Computed values

orthorhombic Ti2SiGe (space group Pmmm, No. 47) by DFT (LDA) -> lowest optical-branch frequency at the BZ center (negative for an imaginary mode) 81.34 cm⁻¹
trigonal HfSnPtTe6 (space group P3m1, No. 156) by HSE12s -> calculated electronic band gap 0.00 eV
Hf2OBr5 (space group I4/mmm) by hybrid DFT (HSE06) -> density of states within about 0.2 eV of the Fermi energy 0.264 states/eV per atom
tetragonal Mg2La2Sb2N (space group I4/mmm, No. 139) by DFT (PBEsol) -> average volume per atom 23.4 Å^3/atom
orthorhombic tungsten diarsenide (WAs2) (space group Cmc21, No. 36), under uniaxial strain of -1.5% in the [001] direction by hybrid DFT (HSE06) -> density of states within about 0.2 eV of the Fermi energy 0.121 states/eV per atom
tetragonal Li2TlAsS4 (space group I-42m, No. 121) by PET-OMat-S (machine-learned potential) -> c44 11.08 GPa, Poisson's ratio (Voigt–Reuss–Hill average) 0.311, polycrystalline longitudinal elastic wave velocity v_l 3.384 km s⁻¹, transverse elastic wave velocity in the polycrystal 1.772 km s⁻¹, Debye temperature from elastic constants 206.5 K
rhombohedral ScAuTe2 (space group R-3m, No. 166) by r²SCAN+rVV10 -> average volume per atom 26.0 Å^3/atom
trigonal Hg3Zn3Se5Te (space group P3m1, No. 156) by DFT (PBEsol) -> c44 15.80 GPa, Poisson's ratio (Voigt–Reuss–Hill average) 0.350, polycrystalline longitudinal elastic wave velocity v_l 3.358 km s⁻¹, transverse elastic wave velocity in the polycrystal 1.615 km s⁻¹, Debye temperature from elastic constants 181.1 K
monoclinic YLuC3N6 (space group Cm, No. 8) by DFT (r2SCAN) -> ⟨d⟩ from the Lu site to its 7 NNs 2.389 Å
SmCo3B (space group Pm-3m), on the lattice of SmRh3B by DFT (r2SCAN) -> net magnetic moment μ 1.79 Bohr magnetons per atom
Cd2MgS3 (space group Cc) by hybrid DFT (HSE06) -> calculated E_g (direct) 2.740 eV
tetragonal Al2Sc3Ga2N7 (space group I4mm, No. 107) by DFT (PBEsol) -> heat of formation -1.27 eV per atom
tetragonal HfZrZn2Ga4 (space group I4/mmm, No. 139), ε_biax = -0.5% in the (110) plane by BLYP -> density of states within about 0.2 eV of the Fermi energy 0.277 states/eV per atom
trigonal Ga4NP3 (space group P3m1, No. 156), under uniaxial strain of +2% in the [1-100] direction by DFT (r2SCAN) -> average volume per atom 18.2 Å^3/atom
orthorhombic MoCo5 (space group Cmmm, No. 65) by DFT (PBEsol) -> nearest-neighbor distance averaged over all atoms 2.456 Å, length of lattice vector a 3.530 Å, lattice parameter c 3.526 Å, ⟨d⟩ from the Co site to its 12 NNs 2.490 Å
L12 AlCo3, +3% biaxial strain parallel to (001), zero out-of-plane strain by DFT (LDA) -> net magnetic moment μ 0.94 Bohr magnetons per atom
cubic TiRuRhAl (space group F-43m, No. 216) by DFT (LDA) -> density of states within about 0.2 eV of the Fermi energy 0.069 states/eV per atom, G_Hill 133.0 GPa, Young's modulus (Voigt–Reuss–Hill average) 337.2 GPa, c11 434.1 GPa, c12 145.5 GPa, c44 126.0 GPa
trigonal SnPtS3Te (space group P3m1, No. 156), under uniaxial strain of +1.6% in the [11-20] direction by DFT (LDA) -> average volume per atom 21.3 Å^3/atom
brownmillerite Sr2In2O5 by DFT (PBEsol) -> m_e* 0.29 m₀
tetragonal LaIrPdSb2 (space group P4/nmm, No. 129) by SCAN (remark: doubtful: it includes the strain energy of another functional's geometry) -> heat of formation -0.97 eV per atom
SrB2PbS6 (space group R-3) by MACE-MPA-0 (machine-learned potential) -> c44 11.58 GPa, Poisson's ratio (Voigt–Reuss–Hill average) 0.369, polycrystalline longitudinal elastic wave velocity v_l 3.669 km s⁻¹, transverse elastic wave velocity in the polycrystal 1.673 km s⁻¹, Debye temperature from elastic constants 193.4 K
MnFe2Pt2Co5 (space group P4/mmm) by BEEF-vdW -> net magnetic moment μ 1.86 Bohr magnetons per atom
GaAlBi2 (space group Pmm2) by PET-OMAD-S (machine-learned potential) -> average volume per atom 31.9 Å^3/atom
orthorhombic Nb2WCo4Cu (space group Pmmm, No. 47) by TM -> density of states within about 0.2 eV of the Fermi energy 0.847 states/eV per atom